First-principles data

Compound  Symmetry  System  Method  Calculated band gap Eg [eV]
Mg2MoN2F  No. 187  -  PBE  0.0
K5RbS6  No. 38  -  LDA  1.2
BaLa2TiO6  No. 155  -  PBE  2.3
C5Si  No. 156  -  PBEsol  1.0
WMoO6  No. 38  -2% isotropic strain within the (001) plane  revPBE  1.7
Hg5S4Se  No. 119  keeping the Cd5S4Se lattice  SCAN  0.0
WMo3S3Se5  No. 156  -  GFN1-xTB (tight binding)  0.7
Mn5Ga3Al2  No. 12  -  r2SCAN  0.0